Calculations on Pm-3m Cu3Au(110) on R-3m B6P(10-11) with r²SCAN+rVV10 with HSE06 band edges (remark: this method failed a lab check: a barrier's change between two metals on one substrate) yield an electron barrier of 1.68 eV and a hole barrier of 1.52 eV. With r²SCAN+rVV10 with HSE06 band edges, we obtain for Im-3m Fe(100) on I41/amd ThCl4(001) (remark: this method failed a lab check: a barrier's change between two metals on one substrate) an electron barrier of 0.747 eV and a hole barrier of 4.33 eV. Calculations on PdTe(10-10) [P6_3/mmc]/BAs(110) [F-43m] with r²SCAN+rVV10 with HSE06 band edges (remark: this method failed a lab check: a barrier's change between two metals on one substrate) yield an electron barrier of 1.45 eV and a hole barrier of 0.308 eV. With r²SCAN+rVV10 with HSE06 band edges, we obtain for Cu(110) [Fm-3m]/BP(110) [F-43m] (remark: this method failed a lab check: a barrier's change between two metals on one substrate) an electron barrier of 1.17 eV and a hole barrier of 0.781 eV. Calculations on Pt3Si(10-1) [C2/m]/RbLaO2(10-14) [R-3m] with r²SCAN+rVV10 with HSE06 band edges (remark: this method failed a lab check: a barrier's change between two metals on one substrate) yield an electron barrier of 2.19 eV and a hole barrier of 2.55 eV. Calculations on VGe2 on a Ge(110) substrate with r²SCAN with HSE06 band edges yield an electron barrier of 0.680 eV and a hole barrier of -0.0270 eV. With r²SCAN with HSE06 band edges, we obtain for Ho on an AlGaSb2(110) substrate (remark: this method failed a lab check: a barrier's change between two contacts on one III–V crystal; this method failed a lab check: a barrier's change between two nitrides or other such compounds on Si or Ge; 4f levels left out) an electron barrier of 0.255 eV and a hole barrier of 0.593 eV. With r²SCAN+rVV10 with HSE06 band edges, we obtain for the interface between Al(001) and SrF2(110) (fluorite type) an electron barrier of 3.18 eV.